Relaxed structures from a DFT study of interstitial Ga near the interface of amorphous Al2O3 on amorphous InGaZn4O7

They can include metastable forms and reference structures, such as a clean host or a free molecule. Learned potentials proposed many of the starting structures, and made any amorphous part.

A periodic cell (Al52Ga12In11O155Zn44, charge +3), relaxed in r2SCAN:
274
Lattice="11 0 0 0 11 0 0 0 25.5228" pbc="T T T"
Al 3.647 1.351 0.005
Zn 3.55 4.331 0.05
Zn 0.593 1.333 0.196
O 5.488 3.795 0.163
O 8.618 7.766 0.219
Al 10.709 4.563 0.34
Zn 2.322 6.907 0.304
Zn 5.128 8.643 0.424
Ga 6.676 0.498 0.518
Zn 10.57 7.873 0.484
O 7.057 9.733 0.597
In 7.623 5.841 0.687
O 3.23 8.806 0.781
Zn 8.641 2.329 1.392
O 3.017 5.573 1.431
O 6.054 7.211 1.469
O 3.937 1.895 1.669
O 10.448 1.571 1.823
O 6.899 1.378 2.119
O 7.778 4.001 2.052
O 10.869 4.462 2.136
O 0.878 7.592 2.114
In 7.776 8.469 2.159
In 5.722 3.193 2.251
Zn 4.481 6.518 2.366
Zn 1.37 5.697 2.556
O 8.736 6.614 2.608
Zn 2.365 8.882 2.591
Zn 10.677 10.908 2.763
Ga 3.064 0.966 3.007
O 9.557 9.362 3.031
O 1.675 10.689 2.996
Zn 0.356 2.781 3.171
O 4.904 4.879 3.308
Zn 10.504 7.671 3.532
In 8.972 4.81 3.631
O 3.806 7.911 3.605
O 6.981 9.613 3.695
Zn 6.357 0.635 3.845
O 2.181 2.418 3.834
O 4.416 10.994 3.791
O 5.496 2.506 4.377
O 1.964 5.468 4.436
Zn 5.239 9.022 4.372
In 3.463 3.863 4.62
O 10.234 3.393 4.722
Ga 8.683 10.028 4.672
O 10.312 0.2 4.804
Zn 5.791 5.763 4.796
O 0.983 8.442 4.851
Zn 1.119 10.408 5.009
O 9.976 6.367 5.077
Zn 2.633 7.292 5.054
O 7.598 5.008 5.268
O 7.689 0.462 5.396
O 6.419 7.398 5.522
Zn 4.3 0.589 5.646
In 0.402 4.86 5.756
Zn 9.452 1.614 5.916
Ga 8.187 6.863 5.904
O 8.948 8.7 5.957
O 4.669 4.681 6.071
O 2.433 0.269 6.161
In 6.471 3.264 6.152
O 4.997 9.761 6.187
In 10.857 8.027 6.585
O 1.829 3.625 6.717
O 3.267 7.689 6.834
Zn 1.513 1.708 6.945
Zn 6.602 10.785 6.876
O 5.402 1.48 7.017
Zn 5.309 8.066 7.083
O 8.245 2.541 7.156
Zn 2.905 9.623 7.304
O 0.6 6.199 7.445
O 10.727 1.517 7.604
O 0.915 9.359 7.721
O 8.687 6.802 7.753
Zn 4.637 5.083 7.957
O 6.239 4.048 8.211
Zn 2.339 6.851 8.278
O 6.73 9.676 8.445
Zn 4.211 1.263 8.512
O 5.581 6.742 8.452
Zn 9.733 2.909 8.579
Ga 1.953 3.88 8.569
Zn 0.078 10.86 8.556
Zn 7.03 2.364 8.726
Zn 7.298 5.607 8.794
O 2.568 2.17 8.94
Zn 10.261 5.749 8.904
O 3.84 10.363 8.889
In 8.324 8.498 8.993
O 3.136 5.133 9.194
O 8.801 4.519 9.429
O 0.375 4.031 9.478
O 9.461 10.157 9.576
O 5.681 1.513 9.887
O 2.522 7.604 10.01
Zn 5.657 10.392 9.987
O 8.557 2.092 10.121
O 10.493 7.14 10.234
Zn 5.536 7.5 10.151
O 1.078 0.005 10.267
O 7.466 7.138 10.387
In 2.762 9.648 10.563
Ga 8.478 0.356 10.66
In 2.109 1.733 10.952
Ga 8.38 3.766 11.136
Ga 1.097 7.247 11.109
O 4.779 8.905 11.116
Zn 10.721 9.879 11.229
Ga 5.416 2.604 11.312
Zn 3.411 5.293 11.268
O 6.57 4.065 11.421
O 7.071 10.471 11.363
Zn 0.243 4.412 11.451
O 3.73 3.335 11.624
Zn 8.969 6.954 11.628
O 3.516 0.358 11.66
O 9.46 5.047 12.019
O 1.246 8.847 12.018
O 0.585 2.587 12.085
O 1.563 5.725 12.13
O 9.57 0.244 12.192
O 9.438 8.665 12.378
O 4.731 6.234 12.518
Zn 6.55 5.497 12.825
Zn 5.117 8.413 12.828
Ga 10.087 1.812 12.932
O 8.493 2.75 12.931
Zn 8.008 9.805 12.91
O 5.639 1.657 13.052
Al 4.111 0.593 13.274
Zn 10.905 8.706 13.581
Zn 4.198 3.352 13.699
O 7.84 6.603 13.777
Ga 7.06 2.477 14.049
Zn 9.489 5.456 13.984
O 3.129 1.763 14.057
Zn 1.437 2.633 14.149
Al 1.431 5.821 14.11
O 2.572 7.399 14.131
O 4.072 9.992 14.104
O 6.171 4.13 14.31
O 0.247 4.329 14.265
O 3.03 4.788 14.342
O 10.933 6.913 14.259
Ga 4.129 6.418 14.363
O 10.858 1.528 14.516
O 5.44 7.838 14.604
O 1.026 9.903 14.602
Al 2.546 9.081 14.67
O 7.265 9.641 14.68
Al 7.374 7.634 15.252
Al 0.179 0.174 15.521
O 7.547 1.554 15.591
Al 4.982 9.396 15.685
O 9.597 10.476 15.928
Al 7.866 10.825 15.861
O 1.839 3.146 16.099
Al 0.26 4.231 16.115
Al 6.046 4.614 16.082
O 1.305 5.775 16.088
Al 10.785 6.886 16.06
O 9.044 7.871 16.12
O 4.713 3.225 16.169
Al 3.177 4.257 16.214
O 4.374 5.756 16.174
O 9.793 5.397 16.305
O 3.263 8.932 16.309
O 6.936 6.218 16.383
O 5.197 10.998 16.589
O 6.256 8.711 16.808
O 7.476 3.85 16.911
O 0.895 0.482 17.009
O 0.434 8.335 16.969
Al 9.843 9.129 17.036
Al 4.729 1.692 17.093
O 10.707 3.033 17.243
Al 7.712 2.126 17.444
Al 1.419 2.059 17.503
Al 8.433 5.269 17.471
O 7.612 0 17.652
Al 2.055 8.782 17.674
Al 3.673 6.196 17.819
O 3.205 1.514 17.899
O 3.131 4.563 18.016
Al 6.497 7.383 18.017
Al 6.05 10.197 18.1
O 6.071 2.189 18.213
O 2.561 7.308 18.503
O 5.169 6.408 18.644
O 8.986 1.835 18.699
O 7.85 6.508 18.67
O 9.512 9.469 18.713
O 2.238 10.048 18.84
Al 10.338 3.111 19.002
O 9.223 4.516 18.976
O 1.271 2.811 19.13
O 6.052 8.767 19.189
Al 9.078 0.16 19.293
Al 3.294 0.402 19.271
O 5.061 0.08 19.383
Al 5.777 2.995 19.749
Al 2.553 4.036 19.657
O 1.184 5.324 19.987
O 6.552 4.547 20.089
O 0.759 8.399 20.124
Al 10.029 8.434 20.062
O 4.01 2.985 20.171
Al 8.331 5.517 20.157
O 10.699 0.285 20.282
Al 5.322 5.784 20.303
Al 2.021 6.998 20.29
Al 1.199 10.131 20.434
O 9.51 6.87 20.497
O 7.808 10.896 20.522
O 3.629 5.497 20.638
Al 5.069 8.559 20.652
O 2.461 0.381 20.828
Al 6.133 0.281 20.927
O 10.473 3.089 20.891
O 3.333 8.277 20.963
O 6 2.01 21.188
O 5.914 7.1 21.292
Al 0.524 4.446 21.368
O 9.451 9.131 21.579
Al 10.767 1.503 21.655
O 5.352 9.905 21.71
Al 4.385 2.554 21.907
O 2.135 3.808 21.965
O 8.366 5.521 22.022
O 1.838 6.622 22.11
Al 9.043 7.279 22.194
Al 8.465 10.494 22.214
O 0.953 10.032 22.375
O 9.265 1.148 22.511
Al 3.275 5.312 22.507
Al 2.363 0.292 22.607
O 4.013 1.083 22.79
O 4.741 4.061 22.811
Al 2.978 8.039 22.75
O 1.092 1.624 22.901
O 10.778 4.823 22.95
O 6.881 0.283 22.987
O 7.673 7.87 23.092
O 4.216 6.802 23.177
Al 5.997 7.194 23.178
O 10.453 7.495 23.278
O 7.557 3.364 23.414
Al 8.954 4.569 23.352
Al 10.666 9.288 23.441
Al 5.096 10.506 23.426
Al 7.923 1.647 23.55
O 3.278 9.804 23.49
Al 0.817 6.344 23.649
Al 1.636 3.263 23.723
O 9.018 9.939 23.875
Al 6.048 4.185 24.038
O 2.28 5.067 24.069
O 5.782 8.842 24.138
O 1.938 7.846 24.217
O 6.531 5.844 24.286
Al 7.763 8.885 24.582
O 3.03 2.714 24.683
Al 2.151 9.546 25.023
O 5.077 0.385 25.102
O 0.411 3.148 25.084
O 9.096 4.727 25.132
O 0.331 9.52 25.14
O 8.05 1.458 25.274
O 0.378 6.128 25.433
O 2.205 0.311 25.471

A periodic cell (Al52Ga12In11O155Zn44, charge +2, net moment 1 μB), relaxed in r2SCAN:
274
Lattice="11 0 0 0 11 0 0 0 25.5228" pbc="T T T"
Al 3.631 1.347 0.037
Zn 3.585 4.394 0.039
O 5.533 3.889 0.144
Zn 0.571 1.337 0.199
O 8.567 7.735 0.168
Al 10.692 4.575 0.35
Zn 2.259 6.952 0.357
Zn 10.524 7.886 0.433
Zn 5.101 8.62 0.376
Ga 6.652 0.485 0.511
In 7.563 5.799 0.646
O 7.012 9.714 0.583
O 3.216 8.827 0.778
Zn 8.622 2.299 1.407
O 2.997 5.594 1.436
O 6.02 7.184 1.43
O 3.97 1.851 1.701
O 10.428 1.55 1.818
O 7.764 3.983 2.043
O 6.882 1.349 2.118
O 10.856 4.462 2.141
O 0.875 7.593 2.096
In 7.749 8.434 2.128
In 5.715 3.185 2.247
Zn 4.466 6.512 2.381
Zn 1.36 5.685 2.578
O 8.721 6.595 2.584
Zn 2.378 8.869 2.608
Zn 10.678 10.884 2.755
Ga 3.073 0.943 3.046
O 9.54 9.339 2.989
O 1.677 10.668 3.006
Zn 0.335 2.766 3.167
O 4.874 4.859 3.304
Zn 10.482 7.645 3.514
In 8.945 4.798 3.634
O 3.799 7.894 3.639
O 6.963 9.557 3.682
Zn 6.314 0.61 3.847
O 2.157 2.389 3.831
O 4.396 10.953 3.862
O 5.486 2.495 4.358
Zn 5.269 8.946 4.444
O 1.935 5.448 4.458
In 3.431 3.834 4.636
Ga 8.664 9.995 4.634
O 10.198 3.356 4.712
O 10.301 0.152 4.788
Zn 5.771 5.712 4.796
O 0.958 8.407 4.861
Zn 1.11 10.371 5.001
O 9.939 6.347 5.09
Zn 2.609 7.266 5.079
O 7.578 4.985 5.29
O 7.679 0.436 5.354
O 6.361 7.342 5.576
Zn 4.274 0.44 5.74
In 0.362 4.824 5.77
Zn 9.437 1.573 5.887
Ga 8.151 6.858 5.922
O 8.905 8.671 5.931
In 6.443 3.201 6.127
O 4.637 4.668 6.08
O 2.4 0.167 6.218
O 5.086 9.678 6.272
In 10.808 8.018 6.587
O 1.814 3.561 6.693
O 3.244 7.652 6.876
Zn 6.667 10.75 6.884
O 5.396 1.418 7.035
Zn 1.482 1.642 6.957
O 8.215 2.483 7.133
Zn 5.241 7.95 7.148
Zn 2.808 9.561 7.439
O 0.543 6.183 7.465
O 10.703 1.416 7.616
O 8.573 6.816 7.822
O 0.857 9.27 7.812
Zn 4.595 5.032 7.969
O 6.16 3.927 8.184
Zn 2.266 6.813 8.298
Zn 4.195 1.211 8.532
Zn 9.699 2.858 8.508
Ga 1.935 3.822 8.542
Zn 7.246 5.471 8.619
O 5.6 6.68 8.607
O 6.916 9.891 8.572
Zn 6.97 2.23 8.697
Zn 0.068 10.8 8.65
Zn 10.205 5.736 8.914
O 3.808 10.327 8.946
O 2.565 2.136 8.963
O 3.094 5.09 9.207
In 8.263 8.463 9.154
O 8.742 4.492 9.348
O 0.336 3.989 9.413
O 9.523 10.063 9.767
O 5.661 1.397 9.943
O 8.536 2.016 10.048
O 2.582 7.612 10.01
Zn 5.652 10.33 9.988
O 10.459 7.106 10.295
O 1.151 10.977 10.319
Zn 5.201 7.221 10.375
Ga 8.519 0.326 10.724
In 2.858 9.627 10.726
O 7.355 7.467 10.832
In 2.14 1.708 10.999
Ga 8.401 3.67 11.048
Ga 1.12 7.252 11.055
O 4.852 8.909 11.174
O 6.582 3.937 11.311
Zn 0.337 4.408 11.34
Zn 3.416 5.097 11.279
Ga 5.427 2.473 11.389
Zn 10.803 9.971 11.389
O 7.151 10.448 11.576
O 3.747 3.209 11.681
Zn 9.041 6.994 11.749
O 3.473 0.334 11.864
O 9.539 4.949 11.852
O 1.232 8.798 12.048
O 1.646 5.75 12.098
O 9.688 0.414 12.231
O 0.709 2.686 12.171
Zn 6.478 8.682 12.212
O 4.87 6.101 12.341
Zn 6.637 5.285 12.704
O 9.478 8.694 12.704
O 8.431 2.663 12.863
O 5.657 1.626 13.149
Ga 10.166 2.051 13.133
Zn 8.417 10.205 13.193
Al 4.127 0.565 13.45
O 8.022 6.322 13.628
Zn 0.088 8.581 13.699
Zn 9.627 5.278 13.803
Zn 4.301 3.315 13.902
O 2.933 7.497 13.943
Al 1.845 6.023 13.997
Ga 7.109 2.455 14.112
Zn 1.584 2.633 14.134
Ga 4.644 6.824 14.065
O 2.705 4.452 14.208
O 6.084 8.104 14.165
O 6.205 4.105 14.305
O 0.154 6.674 14.256
O 0.182 1.236 14.38
O 3.244 1.707 14.367
O 10.5 3.732 14.389
O 4.203 10.018 14.365
O 7.228 10.458 14.655
O 1.234 9.664 14.828
Al 2.833 8.984 14.936
Al 7.602 7.348 15.026
Al 5.713 9.778 15.313
Al 0.339 0.02 15.554
O 7.764 1.843 15.74
O 4.418 5.852 15.716
O 9.062 7.833 15.886
O 9.689 10.427 15.937
Al 8.08 0.147 16.03
Al 5.961 4.744 16.044
O 1.817 6.004 15.966
Al 10.744 3.758 16.111
Al 2.914 4.412 16.08
Al 0.172 6.721 16.088
O 1.485 3.234 16.215
O 4.611 3.364 16.152
O 6.833 6.359 16.225
O 5.354 0.182 16.548
O 10.12 5.406 16.603
O 3.191 8.407 16.562
O 6.366 8.885 16.689
O 7.45 4.139 16.936
Al 9.753 8.989 16.994
O 0.895 0.524 17.057
Al 4.844 1.835 17.067
O 0.358 8.219 17.057
O 9.848 2.828 17.23
Al 3.488 6.553 17.343
Al 1.622 1.983 17.512
Al 7.973 2.515 17.53
Al 8.568 5.36 17.56
O 7.727 0.008 17.758
O 3.118 4.784 17.815
Al 6.433 7.46 17.807
O 3.301 1.547 17.892
Al 1.929 8.685 17.86
Al 6.072 10.264 18.023
O 6.173 2.357 18.167
O 5.037 6.49 18.317
O 7.792 6.602 18.563
O 2.444 7.212 18.606
O 9.489 9.443 18.676
O 2.263 10.077 18.827
O 1.117 2.979 18.865
O 8.783 1.907 19.103
Al 10.213 3.067 19.104
O 9.183 4.569 19.091
O 5.926 8.798 19.055
Al 8.958 0.148 19.28
O 5.112 0.158 19.342
Al 3.357 0.395 19.262
Al 2.544 4.228 19.409
Al 5.752 3.096 19.706
O 3.944 3.119 20.035
O 6.47 4.694 20.014
O 1.163 5.295 20.032
Al 5.207 5.934 20.023
O 0.754 8.431 20.088
Al 10.022 8.506 20.067
Al 8.2 5.618 20.164
O 10.685 0.266 20.25
Al 2.046 6.965 20.324
Al 1.201 10.164 20.42
O 9.357 6.992 20.457
O 3.581 5.591 20.574
Al 5.029 8.649 20.581
O 7.753 10.79 20.561
O 2.448 0.459 20.785
Al 6.12 0.365 20.93
O 10.577 3.022 20.918
O 3.299 8.346 20.965
O 5.888 2.093 21.139
O 5.861 7.153 21.146
Al 0.621 4.354 21.403
O 9.546 9.19 21.641
Al 10.758 1.43 21.678
O 5.29 9.981 21.667
Al 4.209 2.66 21.823
O 2.242 3.742 22.028
O 8.391 5.541 22.019
O 1.842 6.629 22.12
Al 9.043 7.29 22.188
Al 8.415 10.471 22.232
O 0.962 10.073 22.345
O 9.241 1.123 22.513
Al 3.309 5.343 22.495
Al 2.36 0.33 22.588
Al 2.975 8.077 22.745
O 3.967 1.159 22.757
O 4.73 4.104 22.778
O 1.075 1.624 22.939
O 10.821 4.793 22.942
O 6.834 0.334 22.957
O 7.64 7.945 22.98
O 4.223 6.841 23.125
Al 5.986 7.217 23.067
Al 8.982 4.567 23.332
O 10.45 7.485 23.268
O 7.569 3.377 23.379
Al 10.628 9.306 23.377
Al 5.067 10.558 23.396
Al 7.905 1.659 23.544
O 3.261 9.848 23.486
Al 0.834 6.346 23.652
Al 1.66 3.27 23.777
O 8.968 9.94 23.895
Al 6.051 4.216 23.973
O 2.298 5.092 24.072
O 5.767 8.863 24.09
O 6.542 5.882 24.187
O 1.948 7.859 24.216
Al 7.708 8.873 24.556
O 3.042 2.74 24.754
Al 2.128 9.565 25.015
O 5.058 0.406 25.079
O 0.414 3.163 25.108
O 9.091 4.73 25.112
O 0.305 9.527 25.086
O 8.015 1.464 25.267
O 0.359 6.138 25.422
O 2.186 0.318 25.499

A periodic cell (Al52Ga12In11O155Zn44, charge +3), relaxed in r2SCAN:
274
Lattice="11 0 0 0 11 0 0 0 25.5228" pbc="T T T"
O 2.2 0.347 -0.002
Al 3.643 1.377 0.04
Zn 3.59 4.412 0.059
Zn 0.569 1.346 0.192
O 5.545 3.927 0.175
O 8.572 7.758 0.183
Al 10.698 4.59 0.374
Zn 2.272 6.974 0.382
Zn 10.527 7.911 0.448
Zn 5.106 8.651 0.392
Ga 6.661 0.509 0.525
O 7.016 9.739 0.599
In 7.562 5.819 0.665
O 3.226 8.851 0.804
Zn 8.63 2.326 1.411
O 6.019 7.203 1.439
O 2.999 5.604 1.456
O 3.968 1.896 1.703
O 10.429 1.567 1.82
O 6.888 1.369 2.136
O 7.767 3.99 2.067
O 0.882 7.606 2.11
In 7.747 8.444 2.127
O 10.854 4.474 2.167
In 5.721 3.196 2.26
Zn 4.475 6.515 2.381
Zn 1.36 5.702 2.584
O 8.71 6.606 2.595
Zn 2.381 8.879 2.625
Zn 10.671 10.883 2.716
Ga 3.059 0.953 3.015
O 9.541 9.342 2.968
O 1.664 10.68 2.992
Zn 0.332 2.766 3.17
O 4.889 4.869 3.319
Zn 10.482 7.655 3.512
In 8.953 4.808 3.636
O 3.795 7.886 3.639
O 6.953 9.563 3.674
Zn 6.311 0.596 3.837
O 2.154 2.395 3.827
O 4.388 10.964 3.813
O 5.459 2.483 4.383
Zn 5.253 8.951 4.424
O 1.949 5.446 4.456
In 3.438 3.834 4.616
Ga 8.661 9.995 4.611
O 10.196 3.355 4.722
O 10.285 0.162 4.753
Zn 5.75 5.754 4.821
O 0.966 8.404 4.858
Zn 1.09 10.37 4.976
O 9.963 6.327 5.063
Zn 2.624 7.264 5.09
O 7.569 5.006 5.278
O 7.654 0.398 5.37
O 6.368 7.379 5.578
Zn 4.271 0.512 5.679
In 0.376 4.819 5.749
Zn 9.405 1.554 5.855
Ga 8.155 6.863 5.888
O 8.937 8.656 5.867
In 6.433 3.234 6.127
O 4.633 4.655 6.073
O 2.4 0.174 6.17
O 4.976 9.712 6.215
In 10.812 7.989 6.576
O 1.803 3.537 6.663
Zn 1.459 1.62 6.913
O 3.258 7.627 6.88
Zn 6.607 10.701 6.87
O 5.392 1.405 7.053
O 8.176 2.446 7.101
Zn 5.307 8.057 7.196
Zn 2.84 9.546 7.337
O 0.56 6.155 7.441
O 10.675 1.394 7.556
O 8.658 6.828 7.744
O 0.871 9.258 7.775
Zn 4.601 5.036 7.958
O 6.185 3.961 8.194
Zn 2.288 6.789 8.296
Zn 9.675 2.818 8.438
O 6.692 9.546 8.43
Zn 4.163 1.138 8.524
Ga 1.935 3.758 8.511
O 5.556 6.67 8.533
Zn 6.895 2.211 8.643
Zn 7.25 5.567 8.65
Zn 0.052 10.784 8.588
O 2.504 2.042 8.898
Zn 10.224 5.742 8.884
O 3.784 10.251 8.936
In 8.273 8.404 9.13
O 8.765 4.471 9.183
O 3.08 5.026 9.165
O 0.323 3.928 9.354
O 9.427 10.076 9.606
O 5.625 1.373 9.909
O 8.5 2.022 10.028
Zn 5.606 10.231 9.999
O 2.436 7.458 10.06
O 10.375 7.053 10.321
Zn 5.55 7.316 10.31
O 1.053 10.918 10.291
O 7.473 7.011 10.501
Ga 8.412 0.3 10.64
In 2.721 9.511 10.62
Ga 8.321 3.738 10.831
In 2.114 1.613 10.957
Ga 1.004 7.138 11.148
O 4.716 8.768 11.141
Zn 3.347 5.064 11.19
Ga 5.354 2.461 11.347
Zn 0.248 4.224 11.268
Zn 10.638 9.816 11.272
O 7.048 10.359 11.336
O 6.571 3.87 11.366
O 3.646 3.145 11.529
O 3.428 0.197 11.805
O 9.476 4.792 11.807
Zn 8.95 6.887 11.83
O 1.149 8.768 11.988
O 9.53 0.244 12.124
O 1.479 5.567 12.123
O 0.625 2.519 12.157
O 4.758 5.968 12.446
O 9.391 8.636 12.647
Zn 6.511 5.182 12.806
Zn 4.985 8.359 12.931
Ga 10.098 1.721 12.956
Zn 7.886 9.786 13.009
O 5.579 1.611 13.11
O 8.54 2.708 13.212
Al 4.075 0.532 13.367
O 8.002 6.132 13.646
Zn 0.058 8.719 13.644
Zn 9.186 4.58 13.754
O 3.239 7.748 13.822
Al 1.155 5.439 13.997
Zn 4.339 3.142 14.129
Ga 3.898 6.104 14.089
O 6.523 8.51 14.104
O 3.124 1.665 14.233
Ga 7.088 2.161 14.22
Zn 1.428 2.481 14.214
O 2.807 4.56 14.199
O 0.171 6.891 14.197
O 6.185 3.966 14.4
O 10.963 4.128 14.386
O 4.307 10.063 14.376
O 10.949 1.265 14.469
O 7.243 10.936 14.593
O 1.297 9.76 14.789
Al 7.633 7.326 14.945
Al 2.882 9.015 14.983
Al 5.884 9.928 15.291
Al 0.315 0.014 15.589
O 9.093 7.857 15.84
O 7.867 1.971 15.921
O 4.242 5.771 15.894
O 1.368 5.625 15.958
Al 10.903 6.893 15.952
O 9.682 10.418 15.982
Al 8.162 0.267 16.102
Al 5.962 4.768 16.085
O 6.656 6.467 16.118
O 1.625 3.122 16.213
O 4.582 3.328 16.237
Al 0.056 4.155 16.24
Al 2.919 4.385 16.216
O 5.393 0.255 16.583
O 9.95 5.571 16.57
O 3.108 8.315 16.578
O 6.448 8.997 16.69
O 7.421 4.272 17.015
O 0.32 8.262 17.047
Al 9.695 9.008 17.042
O 0.885 0.517 17.086
Al 4.893 1.85 17.218
O 10.029 3.134 17.235
Al 3.544 6.573 17.501
Al 1.638 1.954 17.566
Al 8.058 2.682 17.57
Al 8.6 5.403 17.654
O 7.762 0.001 17.807
Al 6.429 7.514 17.764
O 3.066 4.835 17.915
Al 1.87 8.674 17.887
O 3.318 1.531 17.962
Al 6.108 10.3 18.041
O 6.241 2.434 18.251
O 5.087 6.494 18.373
O 7.796 6.686 18.539
O 2.436 7.237 18.669
O 9.5 9.461 18.722
O 2.269 10.064 18.847
O 1.183 2.997 18.908
O 8.931 1.933 18.995
O 5.864 8.823 19.034
Al 10.299 3.153 19.101
O 9.162 4.604 19.172
Al 8.993 0.182 19.282
Al 3.379 0.36 19.3
O 5.149 0.212 19.36
Al 2.553 4.241 19.511
Al 5.79 3.153 19.781
O 3.985 3.163 20.09
O 6.493 4.755 20.09
O 1.148 5.323 20.076
Al 5.219 5.976 20.09
O 0.747 8.444 20.122
Al 10.018 8.537 20.111
Al 8.18 5.667 20.229
O 10.708 0.283 20.285
Al 2.029 6.993 20.377
O 9.324 7.036 20.494
Al 1.212 10.172 20.456
O 3.586 5.626 20.62
Al 5.023 8.687 20.598
O 7.792 10.863 20.58
O 2.472 0.451 20.814
O 10.593 3.056 20.93
Al 6.149 0.404 20.953
O 3.297 8.377 21.002
O 5.927 2.131 21.197
O 5.871 7.209 21.181
Al 0.607 4.392 21.45
Al 10.771 1.465 21.692
O 9.557 9.223 21.682
O 5.302 10.022 21.674
Al 4.244 2.679 21.868
O 2.237 3.783 22.046
O 8.397 5.583 22.073
O 1.841 6.658 22.162
Al 9.047 7.327 22.234
Al 8.438 10.515 22.258
O 0.98 10.083 22.381
O 9.257 1.169 22.541
Al 3.311 5.373 22.534
Al 2.372 0.347 22.614
O 3.981 1.179 22.784
O 4.734 4.135 22.813
Al 2.979 8.109 22.781
O 6.851 0.357 22.978
O 1.089 1.647 22.955
O 10.816 4.82 22.987
O 7.643 7.986 23.012
Al 5.989 7.26 23.101
O 4.226 6.869 23.158
O 10.456 7.517 23.31
O 7.57 3.411 23.407
Al 8.982 4.595 23.373
Al 10.639 9.339 23.412
Al 5.079 10.584 23.413
O 3.275 9.873 23.516
Al 7.911 1.694 23.562
Al 0.836 6.374 23.691
Al 1.666 3.294 23.796
O 8.982 9.98 23.927
Al 6.058 4.252 24.002
O 2.3 5.118 24.102
O 5.767 8.898 24.11
O 6.547 5.916 24.215
O 1.95 7.888 24.253
Al 7.72 8.911 24.578
O 3.059 2.768 24.753
Al 2.139 9.592 25.045
O 5.07 0.435 25.096
O 0.426 3.182 25.132
O 0.314 9.565 25.126
O 9.091 4.741 25.152
O 8.02 1.492 25.284
O 0.361 6.157 25.456
